Computed values

TASK on r2SCAN geometries predicts that InGaZnO4 (R3m) with W on 6.25% of the Zn sites (7.7×10²⁰ cm⁻³) (crystal with Ga and Zn in separate layers, periodic array of neutral dopants, at the undoped r2SCAN lattice, site symmetry 3m, no spin-orbit coupling) (remark: not checked against measurements) has a calculated mean energy of the majority-spin W d level in the gap (above the valence band edge) of 2.25 eV, a calculated bottom of the majority-spin W d level in the gap (above the valence band edge) of 2.24 eV, a calculated top of the majority-spin W d level in the gap (above the valence band edge) of 2.25 eV, a filling of the majority-spin W d level in the gap of 100 % and a share on W of the majority-spin W d level in the gap of 71 %.